Computed values

[DFT (r2SCAN)] Sc3ReC4 (Immm, #71): incompressibility = 203 GPa